Computed values

PBEsol run on CdCuGa4O8 [F-43m] finished: net magnetic moment = 0.1 μB/atom
PBEsol+U run on KCoO2 [I-4], +0.75% biaxial strain in the (001) plane finished: net magnetic moment = 0.0 μB/atom